DFT results

Within r²SCAN+rVV10, SbAsO$_4$ (P2$_1$/m, #11) is found to have a heat of formation of -1.41 eV atom⁻¹.

Within r2SCAN meta-GGA, Sc$_2$TcAg$_2$ (P4/mmm, #123) is found to have a heat of formation of -0.25 eV atom⁻¹.